Calculated properties

According to r2SCAN+rVV10, MgRuSn4 in I4/mcm has a ρ_calc of 7.78 g/cm^3, a formation energy with respect to competing phases of -32 meV/atom, a crystal binding energy relative to isolated atoms of 3.94 eV atom⁻¹ and a D(EF) of 0.21 per eV per atom. At the r²SCAN level, MgAs2 in Pna2_1 shows a ρ_calc of 3.58 g/cm^3, a formation energy with respect to competing phases of 77 meV/atom and a crystal binding energy relative to isolated atoms of 2.87 eV atom⁻¹. At the r2SCAN+rVV10 level, CdAlSbS in Pca2_1 shows a ρ_calc of 4.56 g/cm^3, a formation energy with respect to competing phases of 46 meV/atom and a crystal binding energy relative to isolated atoms of 3.28 eV atom⁻¹. At the r²SCAN level, alpha-GaO(OH) in Pnma shows a ρ_calc of 5.20 g/cm^3, a formation energy with respect to competing phases of -13 meV/atom and a crystal binding energy relative to isolated atoms of 4.44 eV atom⁻¹. In experiments on GaO(OH) (Pnma), the density is 5.2 g/cm³ (orthorhombic). According to r²SCAN, LiBC in P6_3/mmc has a ρ_calc of 2.17 g/cm^3, a formation energy with respect to competing phases of -87 meV/atom and a crystal binding energy relative to isolated atoms of 5.58 eV atom⁻¹. At the r²SCAN level, TiMn in Pm-3m (without spin polarization) shows a ρ_calc of 6.58 g/cm^3, a crystal binding energy relative to isolated atoms of 3.99 eV atom⁻¹ and a D(EF) of 0.957 per eV per atom. According to r²SCAN, La3NiGe2 in Pnma has a ρ_calc of 6.52 g/cm^3, a formation energy with respect to competing phases of 2 meV/atom, a crystal binding energy relative to isolated atoms of 4.85 eV atom⁻¹ and a D(EF) of 0.37 per eV per atom. At the r²SCAN level, KPN2 in I-42d shows a ρ_calc of 3.29 g/cm^3, a formation energy with respect to competing phases of -57 meV/atom and a crystal binding energy relative to isolated atoms of 4.16 eV atom⁻¹. At the r2SCAN+U+rVV10 level, CoSb2O3Br2 in P-1 shows a ρ_calc of 5.23 g/cm^3 and a formation energy with respect to competing phases of -29 meV/atom. At the r²SCAN level, KAuTl4 in Pmma shows a ρ_calc of 9.69 g/cm^3, a formation energy with respect to competing phases of -2 meV/atom, a crystal binding energy relative to isolated atoms of 2.24 eV atom⁻¹ and a D(EF) of 0.38 per eV per atom. According to r2SCAN+rVV10, MgAl2O4 spinel has a ρ_calc of 3.59 g/cm^3, a formation energy with respect to competing phases of -33 meV/atom and a crystal binding energy relative to isolated atoms of 6.26 eV atom⁻¹. In the lab, it shows a density of 3.55 g/cm³ (spinel, given as specific gravity) and a cohesive energy of 6.101 eV per atom. At the r²SCAN level, Th3N4 in R-3m shows a ρ_calc of 10.50 g/cm^3, a formation energy with respect to competing phases of -234 meV/atom and a crystal binding energy relative to isolated atoms of 7.12 eV atom⁻¹. When it is measured, the density is 10.5 g/cm³ (α). At the r²SCAN level, TiVO3 in R3c shows a ρ_calc of 4.77 g/cm^3, a formation energy with respect to competing phases of -24 meV/atom and a crystal binding energy relative to isolated atoms of 6.56 eV atom⁻¹. According to r²SCAN, PbHfS3 in Pnma has a ρ_calc of 6.59 g/cm^3, a formation energy with respect to competing phases of -14 meV/atom and a crystal binding energy relative to isolated atoms of 4.97 eV atom⁻¹. Experiment gives it a density of 6.84 g/cm³ (orthorhombic, X-ray density). At the r²SCAN level, Sr3Ge4P6 in P21/m shows a ρ_calc of 3.96 g/cm^3, a formation energy with respect to competing phases of 37 meV/atom and a crystal binding energy relative to isolated atoms of 3.82 eV atom⁻¹. At the r²SCAN level, TiGa6 in I4/mmm shows a ρ_calc of 6.68 g/cm^3, a formation energy with respect to competing phases of 71 meV/atom, a crystal binding energy relative to isolated atoms of 3.26 eV atom⁻¹ and a D(EF) of 0.37 per eV per atom. At the r²SCAN level, ZrAgIn2 in P4/mmm shows a ρ_calc of 8.57 g/cm^3, a formation energy with respect to competing phases of -13 meV/atom, a crystal binding energy relative to isolated atoms of 3.65 eV atom⁻¹ and a D(EF) of 0.35 per eV per atom. According to r2SCAN+rVV10, CdInSbTe in Pmn2_1 has a ρ_calc of 5.71 g/cm^3, a formation energy with respect to competing phases of 15 meV/atom and a crystal binding energy relative to isolated atoms of 2.66 eV atom⁻¹. According to r²SCAN, α-PbO2-type MgF2 has a ρ_calc of 3.22 g/cm^3, a formation energy with respect to competing phases of 7 meV/atom and a crystal binding energy relative to isolated atoms of 4.98 eV atom⁻¹. Experiment gives MgF2 (P42/mnm) a cohesive energy of 363.7 kcal/mol (298 K). Experiment gives MgF2 (sellaite, P42/mnm) a density of 3.18 g/cm³. According to r2SCAN+U, SrFeTi(PO4)3 in R3c has a ρ_calc of 3.34 g/cm^3 and a formation energy with respect to competing phases of 4 meV/atom. According to r²SCAN, GdNi2 in Fd-3m has a ρ_calc of 10.00 g/cm^3, a formation energy with respect to competing phases of -3 meV/atom, a crystal binding energy relative to isolated atoms of 4.78 eV atom⁻¹ and a D(EF) of 0.38 per eV per atom. At the r²SCAN level, LiMgH3 in R3c shows a ρ_calc of 1.22 g/cm^3, a formation energy with respect to competing phases of 9 meV/atom and a crystal binding energy relative to isolated atoms of 2.40 eV atom⁻¹. At the r²SCAN level, Rb2GeS3 in C2/m shows a ρ_calc of 3.03 g/cm^3, a formation energy with respect to competing phases of -29 meV/atom and a crystal binding energy relative to isolated atoms of 3.49 eV atom⁻¹. According to r2SCAN+rVV10, IrIn5 in I4/mcm has a ρ_calc of 9.53 g/cm^3, a formation energy with respect to competing phases of 16 meV/atom, a crystal binding energy relative to isolated atoms of 3.65 eV atom⁻¹ and a D(EF) of 0.41 per eV per atom.